crystal; space group; system; functional; remark; density of states within about 0.4 eV of the Fermi level [states/eV per atom]
monoclinic TaW2S6; Cm, no. 8; phosphorus on the sulfur site (site 1 of 6), 1/30 substitution; r2SCAN+D3(BJ); doubtful: the average over energy may be far from the value at the Fermi level itself, and can even change the other way; 0.309
tetragonal Nb2VPd9; P4/mmm, no. 123; neutral missing palladium atom (site 3 of 4), 24 atoms per supercell; DFT-r2SCAN; doubtful; 0.653
monoclinic AuCu2NiSn2; C2/m, no. 12; -; DFT-HSE06; -; 0.267
trigonal CoAl6Ge2; P31m, no. 157; neutral aluminum-on-germanium antisite, 27 atoms per supercell; vdW-DF2; -; 0.265
tetragonal Yb2SnGe2; P4/mbm, no. 127; neutral missing tin atom, 30 atoms per supercell; DFT-r2SCAN; doubtful: the average over energy may be far from the value at the Fermi level itself, and can even change the other way; 4.449
tetragonal ZrTi5C6; P4/mmm, no. 123; neutral missing carbon atom (site 3 of 4), 48 atoms per supercell; DFT-r2SCAN; -; 0.167
monoclinic Pd5Cu7; C2/m, no. 12; -; optPBE-vdW; -; 0.489
Sc8Si3Te4Se; R-3m; neutral Sc vacancy (next to 1 Se, 2 Si and 3 Te), 32-atom cell; DFT-r2SCAN; -; 0.256